Simulation summary

MnZr3N5 in P21/c by r²SCAN => density ρ 5.69 g cm⁻³, E_compound − E_competing phases 18 meV per atom, cohesion energy 6.43 eV per atom
rhombohedral Cr3CaK4F12 in R-3 by r2SCAN+rVV10 => density ρ 3.26 g cm⁻³, E_compound − E_competing phases 91 meV per atom, cohesion energy 4.50 eV per atom
triclinic MoB2O6 in P1 by r²SCAN => density ρ 3.08 g cm⁻³, E_compound − E_competing phases 52 meV per atom, cohesion energy 6.18 eV per atom
trigonal MgPNS2 in P-3 by r2SCAN+rVV10 => density ρ 2.53 g cm⁻³, E_compound − E_competing phases 224 meV per atom, cohesion energy 4.02 eV per atom